Computed values

Task: estimate the r2SCAN + T-matrix and Boltzmann transport result for Li_In in c-In2O3 (In site with C2 symmetry, charge state -2, free-carrier scattering neglected, defect concentration 1 × 10²⁰ cm⁻³, at 300 K, within the RTA) (remark: this method missed its lab check on dopants that give free carriers; the defect's scattering is probably a little low; the change in the bonds probably reaches beyond the atoms calculated; rough, as an atom is too loosely held to be harmonic).
Answer: frequency at which the cumulative κ_L reaches 50% of its total 1.3 THz and Λ_ph at 50% cumulative κ_ph 130 nm

Q: What does PBE0-D3(BJ)//ωB97X-D3(BJ) give for the gas-phase dissociative ionization e⁻ + Ni(dmap)2 → Ni(dmap)⁺ + dmap + 2 e⁻ (dmap: 1-dimethylamino-2-propoxo) (remark: not checked against measurements)?
A: The thermochemical threshold E_th(0 K) is 10.52 eV.

Q: What does LAK on r2SCAN geometries give for a Zn atom (bonded to 5 O at 1.97 to 2.38 Å) in amorphous mixed oxide of indium, gallium and zinc in the atomic proportions 1:1:2 (non-defective cell, melt-quench realization 5) (remark: such values missed their lab check; a learned potential made the glass)?
A: The QCC C_Q for Zn-67 is -12.0 MHz.

Q: What does r2SCAN+rVV10//rev-vdW-DF2 give for the reaction CHNH2* → CHNH* + H* on Si-terminated C54-TiSi2(111) (remark: not checked against measurements)?
A: The reaction energy at infinite separation of the adsorbed species is -0.47 eV.

Q: What does DD-RSH-CAM give for interstitial Pt in 2H-WSe2 [P63/mmc]?
A: The nearest-neighbour Pt–Se distance, charge state 0 is 2.31 Å.

Q: What does LAK on r2SCAN geometries give for an In atom (neighbours O at 2.08, 2.12, 2.14, 2.17 and 2.18 Å; nearest metal Zn at 3.05 Å; 5.16 Å from the defect) at an O vacancy (charge +1; the missing O was bonded to 3 Zn; nearest metals Zn at 1.7 Å, Zn at 1.8 Å, Zn at 2.1 Å, Zn at 2.9 Å and Zn at 3.2 Å) in amorphous InZnO_x (In/Zn = 1/2) (remark: a learned potential made the glass; it may ionize in a larger cell; this form is never the stable one in HSE06)?
A: The s-orbital spin population in the atom's PAW sphere is 0.003 electrons, the p-orbital spin population in the atom's PAW sphere is 0.003 electrons and the d spin density integrated over the atom's PAW sphere is 0.001 electrons.

Task: estimate the LAK on r2SCAN geometries result for a Ga atom (bonded to 4 O; 3.10 Å from the defect) at interstitial H (charge -1; as a hydroxyl; nearest metals In at 2.6 Å, Ga at 2.6 Å, Ga at 3.1 Å, In at 3.3 Å and Ga at 3.4 Å) in underdense amorphous InGaZnO4 of density 5.53 g/cm³ (remark: such values missed their lab check; a learned potential made the glass; metals trap two of the electrons, and in HSE06 such forms are almost never as stable as charge +1).
Answer: ⁷¹Ga quadrupolar coupling constant C_Q 24.9 MHz

Task: estimate the ωB97M-V//ωB97X-D3(BJ) result for the gas-phase dissociation Si(OtBu)2⁺ → Si(OtBu)⁺ + OtBu (remark: not checked against measurements).
Answer: D(0 K) 2.58 eV

Task: estimate the B3LYP-D4/C-PCM result for the third intermediate in the aqueous cleavage of the Si-O bond of SiF3-OSi(OH)2F (a cluster model of SiO2) by water (3 further explicit waters, in pure water, associative path; at this point: adduct).
Answer: distance between the central Si and the leaving O 1.957 Å

Task: estimate the HSE result for Al_Ga with an additional H near the a-SiO2/a-InGaZnO4 interface, model 2 (a-InGaZnO4 side of interface 1, d = 2.3 Å) (remark: one site in one model; not checked against measurements).
Answer: passivation reaction energy at the midgap Fermi level of amorphous InGaZnO4, chemical potential set by H2 molecules (negative if exothermic) -1.82 eV

Q: What does r2SCAN+rVV10//rev-vdW-DF2 give for adsorbed AlBr2I on Al/Sc-terminated Al3Sc(111) (remark: the same calculation in rev-vdW-DF2 missed its lab check; some starts fell apart, so it may be short-lived)?
A: The adsorption energy E_ads (negative = bound) is -2.32 eV and the ΔE_form (ref. Al(s), HBr(g), HI(g), H2(g)) is -5.34 eV.

Task: estimate the PBEsol ΔSCF on r2SCAN geometries result for Mg_Si in quartz (O2Si) [#154] (charge -2, atom: Si with 4 O at 1.55 to 1.65 Å, 3.1 Å from the defect) (remark: such values missed their lab check; the frozen core may make Si's shifts 10 to 20% too large).
Answer: Si 2p core-level shift (CLS) referenced to the ideal bulk crystal -2.57 eV